Simulation summary

At the PBEsol level, tetragonal MgGeBi2 (I-42d, tetragonal) shows a V/N of 34.0 Å³ per atom.